Simulation summary

Within HSE06 on r2SCAN geometries, an O atom (bonded to 1 In and 3 Zn; to 1 In and 2 Zn without the defect; 2.75 Å from the defect) at interstitial H (charge -1; as H on metal; nearest metals Zn at 1.6 Å, In at 1.9 Å, Zn at 2.6 Å, Ga at 3.0 Å and In at 3.3 Å) in amorphous InGaZnO4 (a-InGaZnO4) (remark: such values missed their lab check; a learned potential made the glass; usually not the lowest form at this charge) is found to have an electric quadrupole coupling constant C_Q of the O-17 nucleus of 2.77 MHz.